molybdenum (Im-3m), cleavage through a sheet of V on Mo sites in the (100) plane, Γ_V = 2.52 nm⁻² (1 per 4 primitive 2D cells), cell charge q = 0, cleaved between atomic planes spaced by 1.58 Å
functional: RPBE on rescaled r2SCAN geometries
remark: not checked against measurements; may be of another magnetic state
W_sep(with V) − W_sep(pure) per V atom for rigid cleavage: -0.09 eV
maximum traction under rigid separation (estimated at the r2SCAN peak-traction opening): 38.3 GPa
relative shift of the maximum traction from the pure-crystal value, estimated at the opening of maximum traction in r2SCAN: 3.0 %

polar Pca2₁ Hf0.5Zr0.5O2 containing Mg on 6.25% of cation sites together with compensating O-site vacancies on 3.12% of O sites, ε_xx = ε_yy = +2% referred to the polar phase's (111) plane, this phase's own lowest-energy orientation, one SQS realization, Hf15Zr15Mg2O62
functional: r²SCAN
remark: not checked against measurements
min(a_pc, b_pc, c_pc): 5.101 Å
second-longest pseudocubic lattice parameter: 5.138 Å
longest pseudocubic lattice constant: 5.240 Å

AlH(CH3) adsorbed on Al-terminated θ-CuAl2(001) precovered with 3.8 (Cp) per nm², A = 1.83 nm²
functional: rev-vdW-DF2
remark: the surface itself rearranges; an adsorbed state may be short-lived; the search may have missed a lower arrangement of the layer
net QTAIM charge on the adsorbate: 0.30 e
work function change upon adsorption, ΔΦ: 0.04 eV
highest harmonic vibrational frequency of the adsorbate: 3026 1/cm

Si substituting for Al at the IrAl(110)/Ta-terminated WC-type TaN(0001) coincidence interface, solute on the most compressed Al site, one per 1.14 nm², 9:16 cell match, 5.9° rotation, TaN strain -0.4% and -4.2%
functional: r²SCAN
remark: not checked against measurements; an idealized interface, with no sites tried inside the TaN
solute binding energy relative to a substitutional site in bulk IrAl, negative if bound: -0.50 eV

post-reactive complex in the gas-phase reaction of Ni(CH2CHCH2)2 with PH3 to give Ni(CH2CHCH2)(PH2) and CH3CHCH2, singlet spin state
functional: ωB97X-D3(BJ)
relative entropy at 298 K and 1 bar (vs. separated reactants): -138.7 J/(mol K)
r(C-P) for the shorter additional inter-reactant bond: 2.82 Å
C–P Mayer bond order (shorter extra bond linking the reactants): 0.20
C···P separation in the longer of the additional bonds joining the reactants: 2.83 Å
C-P Mayer bond index for the longer of the additional bonds between the reactant fragments: 0.13
Hirshfeld fragment charge (first reactant): 0.13 e

chd adsorbed on Ru(0001) precovered with 2.5 acac per nm², 1.59 nm² cell, acac: acetylacetonate, chd: 1,3-cyclohexadiene
functional: r2SCAN+rVV10//rev-vdW-DF2
remark: the same calculation in rev-vdW-DF2 missed its lab check on clean surfaces
chemisorption or physisorption energy (negative if bound): -1.56 eV

hydrolysis of the Si–O bond in the SiO2 cluster model Si(OSiH3)(OH)2-OSiH3 by H2O in aqueous solution, no explicit water beyond the model, etchant concentration 1 mol·L⁻¹, associative mechanism
functional: LC-ωPBE-D3(BJ)/SMD//B3LYP-D4
remark: this method missed its lab check; the change with temperature is unreliable
log10(k_Eyring/s⁻¹) per bond at 80 °C in pure water: -9.4
log10(k_Eyring/s⁻¹) per bond at 160 °C in pure water: -6.3

amino-functionalized m-HfO2(001) with bridging NH2 at 3.8 per nm² and bridging OH at 3.8 per nm², recoil ejection of O from the surface, 11.03 eV O recoil perpendicular to and away from the surface, site 1.25 Å below the outermost atom, 2 O–Hf surface bonds, cell area 1.06 nm², 0 K, one run
functional: r2SCAN molecular dynamics
sphere-integrated magnetic moment on the O after 4.78 fs: 0.00 μB
sphere-integrated magnetic moment on the O after 10.22 fs: 0.00 μB
sphere-integrated magnetic moment on the O after 15.69 fs: 0.00 μB
sphere-integrated magnetic moment on the O after 23.75 fs: 0.70 μB
sphere-integrated magnetic moment on the O after 32.74 fs: 0.77 μB
sphere-integrated magnetic moment on the O after 43.24 fs: 0.97 μB

Li/Ta co-substituted wurtzite AlN with cation-site fractions of 12.5% Li and 12.5% Ta, σ = 0, single SQS configuration, Al36Li6Ta6N48
functional: HSE06 on r2SCAN+rVV10 geometries
remark: this method missed its lab check
calculated band-gap energy (counting any defect levels): 0.94 eV

the reaction cyclo[CH2CH2CH2CHCH]* → cyclo[CH2CH2CHCHCH]* + H* on Al-terminated Ni2Al3(10-11)
functional: optB88-vdW//rev-vdW-DF2
remark: not checked against measurements
ΔE of reaction with adsorbates at infinite separation: -0.07 eV

Li/Hf co-doped rocksalt GaN with 12.5% Li and 25% Hf on the cation sites, σ = 0, single SQS configuration, Ga30Hf12Li6N48
functional: r2SCAN+rVV10
effective coordination number of Ga: 4.7
average length of bonds to Ga: 2.055 Å
effective coordination number of Li: 5.3
average length of bonds to Li: 2.239 Å
effective coordination number of Hf: 5.8
average length of bonds to Hf: 2.181 Å

a-InGaO (In:Ga = 1:5), Ga atom (with a share of the trapped electrons; neighbours O at 1.86, 1.88 and 1.92 Å; nearest metal Ga at 2.59 Å; 1.59 Å from the defect) at an O vacancy (charge 0; the missing O was bonded to 3 Ga; nearest metals Ga at 1.4 Å, Ga at 1.6 Å, Ga at 2.8 Å, Ga at 3.2 Å and Ga at 3.4 Å)
functional: r2SCAN ΔSCF
remark: not checked against measurements; a learned potential made the glass
Ga 2p core-level binding energy shift relative to the Ga average in the defect-free film: -0.51 eV

amorphous oxide with a metal composition of In:Ga:Zn = 3:2:1, O atom (neighbours Ga at 1.82 Å (which has 4 O), Ga at 1.93 Å (4 O), In at 2.08 Å (5 O); 2.7 Å from the defect) at an O vacancy (charge +2; the missing O was bonded to 2 In and 1 Ga; nearest metals In at 2.0 Å, In at 2.4 Å, Ga at 2.6 Å, Ga at 3.0 Å and Ga at 3.4 Å), 1 eV broadening applied, energy calibrant: measured ZnO peak
functional: LAK with a full core hole on r2SCAN geometries
remark: not checked against measurements; a learned potential made the glass
O K-edge XAS peak cross-section (1st of 3 peaks): 1.24 Mb
σ_abs at O K-edge peak 2 of 3: 0.97 Mb
absolute height of the 3rd of 3 oxygen K-edge absorption peaks: 0.36 Mb

hydroxyl-terminated wurtzite ZnO(0001) with bridging OH at a surface density of 5.6 nm⁻², surface O atom (bonded to Zn, and to Si of the adsorbate; accepting an H bond from O; 0.7 Å above the adsorbate-free surface's top heavy atom) beside reacted SiHMe3 (split into C3H9Si (on O) and H (on Zn)), 0.92 nm⁻² coverage
functional: r2SCAN ΔSCF on r2SCAN+rVV10 geometries
remark: its lab check passed, but had no case like this; the slab has an unscreened polarization field; the slab's own field lowers the top's lines by roughly 0.2 eV against the substrate's; other products may be lower
E_B(O 1s) (adsorbate-free surface E_vac = 0, calibrated to one experimental line): 533.26 eV
O 1s BE shift from the substrate signal: -0.01 eV
ΔBE_initial(O 1s) vs. substrate peak: -0.80 eV

monoclinic zirconia (P2_1/c), substitutional Cd on the Zr site, spin state with total moment 2 μB for defect charge +2 and 1 μB for defect charge +1
functional: DD-r2SCAN + one-dimensional multiphonon theory with HSE06 coupling
remark: the same atoms are lower as another defect; the host also self-traps holes; from an extrapolated curve; such values missed their lab check badly, and real capture can be far faster
direct MPE hole capture cross section at room temperature (initial charge +1): 2e-17 cm²

N_O defect in a-Ga-Zn-O (Ga/Zn = 1/2), averaged over 3 sites, 4 Zn in the first shell of the replaced O
functional: HSE06
remark: a learned potential made the glass; not checked against measurements, and a related check on crystals missed; the RPA puts such levels lower in energy
(+/−) thermodynamic transition level below the conduction band edge: 1.29 eV

P42/mnm SnO2 with [I_O] = 1.1×10²¹ cm⁻³ (2.08% of O sites), periodic charge-neutral dopants, lattice of the undoped crystal from r2SCAN, site point group m, no spin-orbit coupling
functional: TASK on r2SCAN geometries
remark: not checked against measurements; another form is close in energy, and other methods may prefer it
number of conduction-band electrons per donor: 1

boron nitride (F-43m), substitutional Mn on the B site, charge +1, spin 1/2, about D2d symmetry, nucleus: B with 4 N at 1.56 to 1.57 Å, 3.62 Å from the atom with the most spin, mean of 2 alike
functional: r2SCAN on HSE06 geometries
remark: in a test radical the isotropic part was over 25% off the all-electron value
¹¹B Fermi contact term A_iso: 0.39 MHz
axial part b of the boron-11 hyperfine tensor (where A∥ = a + 2b): 0.62 MHz

zinc-blende gallium arsenide (F-43m), substitutional N on the As site next to substitutional Sn on the Ga site, charge 0, spin 1/2, about C3v symmetry, nucleus: As with 4 Ga at 2.46 Å, 8.27 Å from the atom with the most spin, mean of 3 alike
functional: PBEsol on HSE06 geometries
remark: a mean over unlike nuclei or directions
arsenic-75 quadrupolar coupling constant C_Q: 5.43 MHz
net spin within the atom's Voronoi cell: 0.016 electrons

amorphous oxide with a metal composition of In:Ga:Zn = 1:1:4, Zn atom (bonded to 4 O; 3.79 Å from the defect) at an O vacancy holding one H (charge -1; as H on metal; the missing O was bonded to 1 In and 2 Zn; nearest metals Zn at 1.6 Å, Zn at 1.8 Å, In at 1.8 Å, In at 2.8 Å and Zn at 2.8 Å)
functional: HSE06 on r2SCAN geometries
remark: such values missed their lab check; a learned potential made the glass; metals trap two of the electrons, and in HSE06 such forms are almost never as stable as charge +1
nuclear quadrupole coupling constant C_Q of ⁶⁷Zn: 25.4 MHz

amorphous oxide with a metal composition of In:Ga:Zn = 2:1:3, Ga atom (bonded to 4 O; 2.33 Å from the defect) at an O vacancy holding two H (charge +2; as one H on metal and a hydroxyl; the missing O was bonded to 1 Ga and 3 Zn; nearest metals Zn at 1.9 Å, Zn at 2.0 Å, Zn at 2.3 Å, Ga at 3.1 Å and Zn at 3.4 Å)
functional: HSE06 on r2SCAN geometries
remark: such values missed their lab check; a learned potential made the glass
⁷¹Ga QCC (C_Q): -20.3 MHz

I-substituted cubic ZnS (F-43m) ([I] = 8.0×10²⁰ cm⁻³, 3.12% of S sites), regularly spaced neutral dopants, constrained to the pristine r2SCAN cell, no SO coupling
functional: r²SCAN
remark: the same calculation in HSE06 missed its lab check; the sampled k-points may miss some valleys
E_F relative to the VB edge: 3.676 eV
increase in the optical absorption threshold energy: 1.077 eV
electron conductivity effective mass: 0.454 m0
unscreened plasma frequency: 1.56 eV

amorphous SiOCN with 11% H (modelled as Si40O40N18C10H14), reaction Si-C + HCl → Si-Cl + H-C of one molecule with one Si-C bond, at one 2.02 Å bond picked as typical, with the attacked Si bonded to 2 O and 2 C, and the leaving C to 4 Si at angles of 100°, 110° and 122° to the bond
functional: rev-vdW-DF2 on r2SCAN+rVV10 geometries
remark: not checked against measurements; the glass is a bond-switching model
initial-state energy (molecule next to the bond) referenced to the free gas and the bare glass: -0.34 eV

O vacancy with added H near the interface of monoclinic HfO2(001) on amorphous SiO2, d_int = 2.0 Å (in a-SiO2, from interface #1)
functional: HISS
remark: one site in one model; includes a wider rearrangement of the stack; not checked against measurements
H binding energy at fixed charge state q = +1 (free-atom reference, positive = bound): 4.26 eV

the reaction SiH3CH2CHCH2* → CH2CHCH2* + SiH3* on Ni/Si-terminated NiSi(010) (axes b < a < c)
functional: harmonic transition-state theory on r2SCAN+rVV10//rev-vdW-DF2
remark: the same calculation in rev-vdW-DF2 missed its lab check on barriers; a much lower path may exist
log10 of the forward rate coefficient in s⁻¹ at 200 °C: -4.1
log10 of the forward rate coefficient in s⁻¹ at 300 °C: -0.9
log10 of the forward rate coefficient in s⁻¹ at 400 °C: 1.3
log₁₀ of the surface reaction probability per collision from the gas phase at 300 °C: 0.0

Y-for-Ta substitution in amorphous Ta50N32O18, averaged over the different sites
functional: PBEsol on r2SCAN geometries
remark: not checked against measurements; a learned potential made the glass
substitution energy with bulk Y and bulk Ta as reference states: -0.26 eV

IGZO (P2/m), substitutional Mg on the Zn site next to a vacancy on the In sublattice, ordered-cation cell, In site, coordination number 6 (O), d_avg = 2.19 Å, M = 2 μB (q = -1), M = 1 μB (q = -2)
functional: DD-r2SCAN
remark: the same atoms are lower as another defect
ΔQ (-1/-2): 3.05 amu^½ Å
maximum ionic displacement between the -1 and -2 charge states: 0.19 Å

cubic yttrium oxide (Ia-3), diffusion of the Sc_Y-V_Y complex, path: the lowest for long-range travel, charge -3
functional: r²SCAN
remark: not checked against measurements
E_m: 2.72 eV

silicon-I, substitutional Ge next to substitutional Zn, spin state with total moment 2 μB for defect charge 0 and 1 μB for defect charge -1
functional: HISS
remark: the spin is unsure; from an extrapolated curve; such barriers missed their lab check, and real ones can be far lower
electron capture barrier E_b (classical, CCD, initial charge state q = 0): 0.84 eV
classical barrier to hole trapping by the defect in charge state -1, from configuration-coordinate curves: 0.19 eV

Cu impurity at the coincidence-matched Ir(111)/bilayer-graphene heterointerface, one solute atom in 0.83 nm², cells matched 13:16 at the surfaces, in-plane twist 13.9°, graphene strains -0.5% and -0.5%
functional: rev-vdW-DF2
remark: the same calculation in r2SCAN missed its lab check; an idealized interface, with no sites tried inside the graphene
ΔW_sep per solute atom (Rice-Wang), solute on the Ir fracture surface, negative for embrittlement: -0.01 eV

AlCl(ads) on NiAl(100) with Al termination
functional: optB88-vdW//rev-vdW-DF2
remark: the same calculation in rev-vdW-DF2 missed its lab check on binding energies
harmonic Gibbs free energy of adsorption at 10 Pa and 200 °C: -1.45 eV
harmonic Gibbs free energy of adsorption at 10 Pa and 300 °C: -1.21 eV
harmonic Gibbs free energy of adsorption at 10 Pa and 400 °C: -0.98 eV

low-cristobalite SiO2 (101) facet carrying trimethylsilyloxy groups at 2.4/nm² and OH at 2.4/nm², C atom (in C5H5F3O2; bonded to H and 2 C) of reacted trifluoroacetylacetone (enol) (turned into C6H8F3O2 (with CH3 from the slab, on Si)), 0.61 nm⁻² coverage
functional: r2SCAN+rVV10
remark: one of several forms of this termination; other products may be lower
C-H bond distance: 1.08 Å
shortest C–C bond: 1.34 Å
length of the longest carbon–carbon bond: 1.50 Å
z − z(top heavy atom of the adsorbate-free surface): 0.9 Å